Calculated properties

Compound; Space group; Case; Method; Remark; Result
(11-20) Sc3Zn2Ga surface; P-3m1; 7.0 Å thick; r2SCAN meta-GGA; -; "average nearest-neighbor distance 2.840 Å; slab thickness between the outermost nuclei 4.853 Å; minimum distance between any two atoms 2.808 Å"
(110) Ta4NbW surface; P4/mmm; 6.9 Å thick; r2SCAN+SOC; -; surface formation energy 2.67 J/m²
Ag2GeS3; Cm; Be substituting for Ge, 1 in 6; SCAN+rVV10; doubtful; "net spin magnetization integrated over the cell 0.470 Bohr magnetons; largest single-site spin moment (m_max) 0.058 Bohr magnetons"
Pt5Zn; P4/mmm; -; PET-OMat-S (machine-learned potential); -; "elastic tensor component C44 74.10 GPa; Poisson's ratio from the Hill-averaged bulk and shear moduli 0.382; longitudinal sound speed in the polycrystalline material 3.940 km s⁻¹; transverse acoustic velocity v_T in polycrystalline form 1.724 km s⁻¹; Debye temperature from elastic constants 233.6 K"